trigonal Cu3Al (P3m1) | HSE12s | density of states N(E) averaged over approximately EF ± 0.4 eV: 0.243 states/eV per atom
hexagonal Zr3Ti2Sb3 (P63/mcm), tungsten incorporated on the titanium sublattice, 1 out of 8 | r²SCAN | density of states N(E) averaged over approximately EF ± 0.4 eV: 0.827 states/eV per atom
Y2Cu3Ga2 (C2/m) | r2SCAN+SOC | density of states N(E) averaged over approximately EF ± 0.4 eV: 0.486 states/eV per atom
Pb3CdSn2Te6 (Pm), neutral Te vacancy (next to 2 Cd, 2 Pb and 2 Sn), 24-atom cell | TM | density of states N(E) averaged over approximately EF ± 0.4 eV: 0.199 states/eV per atom